First-principles data

Calculations on barium diselenide (BaSe<sub>2</sub>) (I4/mcm, no. 140) (temperature: 600, bands: hse06, carriers: electrons, doping: 19) with r2SCAN's bands fitted to HSE06's (with spin-orbit coupling) yield a HSE06 band gap of the underlying bands, including spin–orbit coupling of 1.67 eV.